crystal, symmetry, case, functional, remark, result
m-zirconia, -, "Cd-on-Zr substitution (CdZr), charge -1, spin 1/2, about C1 symmetry, nucleus: O with 2 Zr at 1.99 to 2.06 Å and 1 Cd at 2.16 Å, 2.77 Å from the atom with the most spin", PBEsol on HSE06 geometries, this charge is never the stable one, a_iso(¹⁷O) -9.97 MHz; ¹⁷O dipolar hyperfine coupling T (A∥ = a_iso + 2T) -8.60 MHz; e²qQ/h for ¹⁷O -1.76 MHz; site spin magnetisation (Voronoi-cell integration) 0.054 electrons
hafnium silicate, I41/amd, "H–Al complex (H_{i}–Al_{Si}), charge +1, spin 1/2, about C1 symmetry, nucleus: O with 1 Si at 1.63 Å and 2 Hf at 2.12 to 2.33 Å, 2.67 Å from the atom with the most spin", HSE06, -, a_iso(¹⁷O) -9.62 MHz; ¹⁷O dipolar hyperfine coupling T (A∥ = a_iso + 2T) -10.4 MHz; e²qQ/h for ¹⁷O 3.17 MHz; quadrupolar asymmetry parameter η_Q 0.64; site spin magnetisation (Voronoi-cell integration) 0.058 electrons; integrated s spin density inside the atomic PAW sphere 0.002 electrons
monoclinic HfO2, P21/c, "In on Hf's site next to interstitial Cu, charge +1, spin 1/2, about C1 symmetry, nucleus: O with 1 Cu at 1.90 Å, 2 Hf at 2.09 to 2.17 Å and 1 In at 2.25 Å, 1.9 Å from the atom with the most spin", DD-PBE0 on HSE06 geometries, -, a_iso(¹⁷O) -33.3 MHz; ¹⁷O dipolar hyperfine coupling T (A∥ = a_iso + 2T) -16.9 MHz; e²qQ/h for ¹⁷O -3.27 MHz; site spin magnetisation (Voronoi-cell integration) 0.093 electrons
magnesium oxide, Fm-3m, "vacancy–Ti complex (VMg–TiMg), charge -2, spin 1, about C2v symmetry, nucleus: O with 5 Mg at 2.07 to 2.13 Å and 1 Ti at 2.21 Å, 2.21 Å from the atom with the most spin, mean of 2 alike", r2SCAN on HSE06 geometries, in a test radical the isotropic part was over 25% off the all-electron value, a_iso(¹⁷O) -0.57 MHz; ¹⁷O dipolar hyperfine coupling T (A∥ = a_iso + 2T) -1.55 MHz
cubic yttrium oxide, -, "Zn-on-Y substitution (ZnY), charge +2, spin 3/2, on the Y site with 6 O at a mean 2.28 Å, about C3 symmetry, nucleus: O with 1 Zn at 1.94 Å and 3 Y at 2.30 to 2.36 Å, 2.91 Å from the atom with the most spin, mean of 3 alike", r2SCAN on HSE06 geometries, "a lower, rearranged state exists; the ground state is unsure; in a test radical the isotropic part was over 25% off the all-electron value", a_iso(¹⁷O) -2.84 MHz; ¹⁷O dipolar hyperfine coupling T (A∥ = a_iso + 2T) -3.16 MHz
α-Al2O3, R-3c, "La on Al's site next to interstitial Cu, charge 0, spin 1/2, about C1 symmetry, nucleus: O with 3 Al at 1.77 to 1.87 Å and 1 La at 2.18 Å, 2.38 Å from the atom with the most spin", HSE06, this charge is never the stable one, a_iso(¹⁷O) -97.1 MHz; ¹⁷O dipolar hyperfine coupling T (A∥ = a_iso + 2T) -10.6 MHz; e²qQ/h for ¹⁷O 3.37 MHz; quadrupolar asymmetry parameter η_Q 0.75; site spin magnetisation (Voronoi-cell integration) 0.082 electrons; integrated s spin density inside the atomic PAW sphere 0.010 electrons
hexagonal La2O3, P-3m1, "Y on La's site next to interstitial H, charge 0, spin 1/2, about Cs symmetry, nucleus: O with 4 La at 2.36 to 2.43 Å and 1 H at 2.46 Å, 2.46 Å from the atom with the most spin, mean of 2 alike", HSE06, this charge is never the stable one, a_iso(¹⁷O) -12.6 MHz; ¹⁷O dipolar hyperfine coupling T (A∥ = a_iso + 2T) -10.4 MHz; e²qQ/h for ¹⁷O -0.52 MHz; quadrupolar asymmetry parameter η_Q 0.74; site spin magnetisation (Voronoi-cell integration) 0.058 electrons; integrated s spin density inside the atomic PAW sphere 0.002 electrons
HZO, Pc, "C–Al complex (CO–AlHf), polar orthorhombic phase, Hf and Zr in alternate (001) planes, charge 0, spin 1/2, on the O site with 2 Hf and 1 Zr at a mean 2.11 Å, about C1 symmetry, nucleus: O with 1 Hf at 2.03 Å and 2 Zr at 2.04 to 2.13 Å, 3.06 Å from the atom with the most spin", r2SCAN on HSE06 geometries, in a test radical the isotropic part was over 25% off the all-electron value, a_iso(¹⁷O) -11.1 MHz; ¹⁷O dipolar hyperfine coupling T (A∥ = a_iso + 2T) -2.11 MHz
wurtzite zinc oxide, P63mc, "Ni-on-Zn substitution (NiZn), charge 0, spin 1, about Cs symmetry, nucleus: O with 4 Zn at 1.97 to 1.98 Å, 4.97 Å from the atom with the most spin, mean of 2 alike", r2SCAN on HSE06 geometries, in a test radical the isotropic part was over 25% off the all-electron value, a_iso(¹⁷O) -0.83 MHz; ¹⁷O dipolar hyperfine coupling T (A∥ = a_iso + 2T) -0.29 MHz
quartz (silica), P3221, "Tc-on-Si substitution (TcSi), charge -1, spin 2, about C2 symmetry, nucleus: O with 1 Si at 1.57 Å and 1 Tc at 1.93 Å, 1.93 Å from the atom with the most spin, mean of 2 alike", DD-PBE0 on HSE06 geometries, -, a_iso(¹⁷O) -7.30 MHz; ¹⁷O dipolar hyperfine coupling T (A∥ = a_iso + 2T) 1.99 MHz; e²qQ/h for ¹⁷O -3.70 MHz; site spin magnetisation (Voronoi-cell integration) 0.142 electrons
anatase (titanium dioxide), -, "Y–Y complex (YTi–YTi), charge -1, spin 1/2, about C1 symmetry, nucleus: O with 3 Ti at 1.91 to 1.99 Å, 2.6 Å from the atom with the most spin", HSE06, -, a_iso(¹⁷O) -12.9 MHz; ¹⁷O dipolar hyperfine coupling T (A∥ = a_iso + 2T) -7.94 MHz; site spin magnetisation (Voronoi-cell integration) 0.045 electrons; integrated s spin density inside the atomic PAW sphere 0.002 electrons; integrated p spin density inside the atomic PAW sphere 0.040 electrons
rutile GeO2, P42/mnm, "vacancy of O next to a vacancy of O, charge +1, spin 1/2, about C2h symmetry, nucleus: O with 3 Ge at 1.88 to 1.93 Å, 1.93 Å from the atom with the most spin, mean of 2 alike", DD-PBE0 on HSE06 geometries, -, a_iso(¹⁷O) -3.51 MHz; ¹⁷O dipolar hyperfine coupling T (A∥ = a_iso + 2T) -0.74 MHz; e²qQ/h for ¹⁷O 8.40 MHz; site spin magnetisation (Voronoi-cell integration) 0.002 electrons
monoclinic gallium oxide, -, "Zn–Ca complex (ZnGa–CaGa), charge -1, spin 1/2, on the Ga site with 4 O at a mean 1.84 Å and the Ga site with 6 O at a mean 2.00 Å, about C1 symmetry, nucleus: O with 3 Ga at 1.87 to 2.00 Å, 2.5 Å from the atom with the most spin", r2SCAN on HSE06 geometries, in a test radical the isotropic part was over 25% off the all-electron value, a_iso(¹⁷O) -39.2 MHz; ¹⁷O dipolar hyperfine coupling T (A∥ = a_iso + 2T) -26.3 MHz